Simulation summary

With hybrid DFT (HSE06), we obtain for a defect pair of an oxygen vacancy and substitutional germanium on the yttrium site in cubic yttrium oxide (#206) (charge -2, spin 1/2, on the Y site with 6 O at a mean 2.28 Å, about C1 symmetry, nucleus: Y with 5 O at 2.20 to 2.36 Å and 1 Ge at 2.94 Å, 2.94 Å from the atom with the most spin) (remark: the isotropic part lacks core polarization) a principal ⁸⁹Y hyperfine value (smallest in size) of -42.8 MHz, a principal ⁸⁹Y hyperfine value (middle in size) of -43.1 MHz and a principal ⁸⁹Y hyperfine value (largest in size) of -53.4 MHz.
With hybrid DFT (HSE06), we obtain for a defect pair of substitutional yttrium on the germanium site and substitutional phosphorus on the germanium site in alpha-quartz germanium dioxide (charge +1, spin 1/2, about C1 symmetry, nucleus: Y with 6 O at 2.04 to 3.00 Å, part of the defect, 2.48 Å from the atom with the most spin) (remark: a lower, rearranged state exists; the isotropic part lacks core polarization) a principal ⁸⁹Y hyperfine value (smallest in size) of 4.81 MHz, a principal ⁸⁹Y hyperfine value (middle in size) of 4.89 MHz and a principal ⁸⁹Y hyperfine value (largest in size) of 5.01 MHz.
With hybrid DFT (HSE06), we obtain for a defect pair of substitutional yttrium on the zirconium site and substitutional yttrium on the zirconium site in zircon (ZrSiO4) (charge -1, spin 1/2, about Cs symmetry, nucleus: Y with 8 O at 2.22 to 2.47 Å, part of the defect, 2.47 Å from the atom with the most spin) (remark: the isotropic part lacks core polarization) a principal ⁸⁹Y hyperfine value (smallest in size) of 2.82 MHz, a principal ⁸⁹Y hyperfine value (middle in size) of 2.90 MHz and a principal ⁸⁹Y hyperfine value (largest in size) of 3.04 MHz.
Calculations on a defect pair of a nitrogen vacancy and substitutional yttrium on the aluminum site in wurtzite aluminum nitride (#186) (charge -2, spin 1/2, about Cs symmetry, nucleus: Y with 4 N at 2.22 to 2.90 Å, part of the defect and with the most spin) with hybrid DFT (HSE06) (remark: hardly checked against measurements for such a metal; the orbital term is left out, and may be large; the isotropic part lacks core polarization) yield a principal ⁸⁹Y hyperfine value (smallest in size) of -5.64 MHz, a principal ⁸⁹Y hyperfine value (middle in size) of -11.6 MHz and a principal ⁸⁹Y hyperfine value (largest in size) of -46.1 MHz.
With hybrid DFT (HSE06), we obtain for a defect pair of substitutional yttrium on the aluminum site and substitutional germanium on the aluminum site in alpha-alumina (#167) (charge 0, spin 1/2, about C3 symmetry, nucleus: Y with 6 O at 2.07 to 2.27 Å, part of the defect, 2.98 Å from the atom with the most spin) (remark: this charge is never the stable one; the isotropic part lacks core polarization) a principal ⁸⁹Y hyperfine value (smallest in size) of 1.67 MHz, a principal ⁸⁹Y hyperfine value (middle in size) of 1.98 MHz and a principal ⁸⁹Y hyperfine value (largest in size) of 1.98 MHz.
Calculations on N on O's site next to Y on Hf's site in monoclinic HfO2 (P21/c) (charge +3, spin 1/2, on the O site with 3 Hf at a mean 2.08 Å, about C1 symmetry, nucleus: Y with 6 O at 2.11 to 2.30 Å and 1 N at 2.95 Å, part of the defect, 2.95 Å from the atom with the most spin) with hybrid DFT (HSE06) (remark: the isotropic part lacks core polarization) yield a principal ⁸⁹Y hyperfine value (smallest in size) of 0.57 MHz, a principal ⁸⁹Y hyperfine value (middle in size) of 0.91 MHz and a principal ⁸⁹Y hyperfine value (largest in size) of 0.99 MHz.